First-principles data

r2SCAN+rVV10 run on bare (0001) surface of α-quartz SiO2, capped by siloxane (Si–O–Si) bridges, etch step (*O)3SiF + H2O(g) → (*O)2SiF(OH) + *OH (H2O breaking the Si-O back bond; once the site has reacted with 1 HF), 1.44 nm² supercell (remark: not checked against measurements) finished: reactant adsorption energy (negative if bound) = -0.32 eV, ΔE (separated reactants → product) = 0.05 eV, product energy relative to the separated reactants at the best site found = -0.03 eV